Simulation summary

Q: What does r²SCAN give for NbW2GeSi5 in No. 107?
A: The net moment is 0.00 μB per atom.

Task: estimate the r²SCAN result for the (110) surface plane of LaRuB4 in No. 55.
Answer: work function 2.69 eV

Q: What does r²SCAN give for AuInSiTe4 in I-4 (temperature: 300)?
A: The lattice thermal conductivity along c at 300 K by the Boltzmann equation in r2SCAN is 0.72 W/(m K).

Task: estimate the r²SCAN result for Ca2InAl2Si3O12F in No. 11.
Answer: net moment 0.00 μB per atom

Task: estimate the r²SCAN result for Ca3As2F4 in Pmm2.
Answer: shear modulus 37 GPa and Young's modulus 94 GPa

Task: estimate the HSE06+D3 result for CuHgTeI in No. 51.
Answer: electronic permittivity 7.01, lowest optical vibration at Γ 25 cm⁻¹ and highest vibration at Γ, with the longitudinal shift 204 cm⁻¹

Task: estimate the r2SCAN+rVV10 result for Ag2ZnGeTe4 in I-42m.
Answer: density 5.97 g/cm³, energy above competing phases 30 meV/atom and cohesive energy 2.91 eV/atom

Task: estimate the PBEsol+U result for Cr2P2O7 in No. 15.
Answer: static permittivity 6.6

Task: estimate the r2SCAN+U result for DyCu4In3O8 in R-3m.
Answer: shear modulus 36 GPa and Young's modulus 99 GPa

Task: estimate the r2SCAN+rVV10 result for BeNH in No. 164.
Answer: density 1.93 g/cm³, energy above competing phases 97 meV/atom and cohesive energy 4.49 eV/atom

Task: estimate the r²SCAN result for the (211) surface of Cu15Si4 in I-43d.
Answer: surface energy 1.59 J/m²

Q: What does GGA-PBEsol give for the (201) surface plane of La5Ge3N in No. 130?
A: The work function is 2.57 eV.

Task: estimate the GGA-PBEsol result for KBa6In2O6 in I4/mmm.
Answer: energy of formation -2.05 eV per atom

Q: What does r2SCAN, from the Fermi surface give for Sc2NS in No. 227?
A: The mean plasma frequency is 3.66 eV.

Task: estimate the r²SCAN result for Y3ThN4 in No. 221.
Answer: density 7.47 g/cm³, energy above competing phases 13 meV/atom, cohesive energy 6.58 eV/atom and states at Fermi level 0.17 per eV per atom

Experiment gives CoBe (Pm-3m) a density of 6.307 g/cm³ (X-ray density).
Task: estimate the r²SCAN result for CoBe in Pm-3m (no spin).
Answer: density 6.65 g/cm³, cohesive energy 4.41 eV/atom and states at Fermi level 1.13 per eV per atom

Q: What does strained cells' levels (r2SCAN, without spin-orbit coupling) give for Sn3Te2Se in Pnma (temperature: 900, bands: hse06, carriers: electrons, doping: 19)?
A: The electrons' deformation potential is 3.4 eV.

Q: What does r2SCAN+rVV10 give for MgGa2SiAs4 in No. 31?
A: The energy of formation is -0.41 eV per atom.

Task: estimate the HSE result for CsCu2NbTe4 in No. 5.
Answer: theoretical band gap 1.64 eV

Q: What does r²SCAN give for NaSrTiReO6 in No. 99 (remark: the magnetic order is undecided)?
A: The largest atomic moment is 0.27 μB, the magnetisation is 0.00 T, the size of the spin polarisation at Fermi level is 0.00 % and the lead of parallel spins over the best other order is -4 meV per magnetic atom.

Q: What does r²SCAN give for Bi24V2O41 in No. 16?
A: The static permittivity is 49.3.

Task: estimate the r2SCAN+rVV10 result for Cs3AsTe3 in No. 14.
Answer: shear modulus 7 GPa and Young's modulus 17 GPa

Q: What does isotropic Eliashberg theory in PBEsol give for CaZn9Si2 in No. 141?
A: The superconducting temperature by isotropic Eliashberg theory is 2.9 K.

Q: What does r²SCAN give for ThBeAs2 in No. 14?
A: The net moment is 0.00 μB per atom.

Q: What does r2SCAN+rVV10 give for the (101) surface plane of LiAgGa2Se4 in No. 82?
A: The surface energy is 0.54 J/m².

Task: estimate the r2SCAN, from the Fermi surface result for ZnAl2Ge in No. 123.
Answer: mean plasma frequency 11.60 eV

Task: estimate the r2SCAN0 result for Rb4Re2O9 in No. 15.
Answer: energy of formation -1.91 eV per atom

Task: estimate the r²SCAN result for B2O3 in No. 60.
Answer: electronic permittivity by r2SCAN 2.89

Task: estimate the r2SCAN+U result for KGaV2O7 in No. 14.
Answer: share of the heat-carrying phonons' scattering that is by four-phonon collisions at 300 K by the Boltzmann equation in r2SCAN+U 10.3 %

Q: What does GGA-PBEsol give for CoNiBe2 in Fm-3m?
A: The resistivity at 300 K of a square wire 8 nm wide is 14.2 μΩ cm.

Q: What does r²SCAN give for K2IrVO6 in No. 225?
A: The largest atomic moment is 0.72 μB, the magnetisation is 0.19 T, the size of the spin polarisation at Fermi level is 2 % and the lead of parallel spins over the best other order is 6 meV per magnetic atom.

Q: What does phonons alone in r2SCAN, at 300 K give for TiV5B8 in P-4m2?
A: The mean free path of electrons at 300 K in r2SCAN is 11.5 nm.